DFT results

Task: estimate the PET-OMAD-S (machine-learned potential) result for Nb2TiSiC4 (space group P3m1).
Answer: volume per atom 12.8 Å^3/atom

Task: estimate the HSEsol+SOC result for ZrAuCu2 (space group Pmm2).
Answer: calculated E_gap 0.00 eV

Task: estimate the DFT (PBEsol) result for the lead telluride PbTe (space group P63/mmc) (-0.8% strain applied along the [11-20] axis) (remark: doubtful: the smearing may have much effect on the result).
Answer: lowest optical phonon frequency at Γ (imaginary shown as negative) 32.16 cm-1

Q: What does CAM-B3LYP give for MgTl2SiSe4 (space group I-42m)?
A: The calculated E_gap is 3.52 eV.

Q: What does r2SCAN+D3(BJ) give for the titanium magnesium nitride Ti3MgN2 (space group P63/mmc)?
A: The E_f is -1.38 eV/atom.

Q: What does PET-OMAD-S+D3(BJ) (machine-learned potential) give for NaCa2SbO (space group P4/mmm) (remark: without LO-TO splitting)?
A: The highest-frequency Γ mode without LO–TO splitting is 400 cm-1.

Q: What does DD-r2SCANH give for ZrSe2I2 (space group C2/m) (+1% biaxial strain in the (001) plane)?
A: The calculated E_gap is 2.37 eV.

Task: estimate the hybrid DFT (HSE06) result for ordered ZrPtGe0.5Sn0.5 (space group R3m).
Answer: calculated E_gap 1.39 eV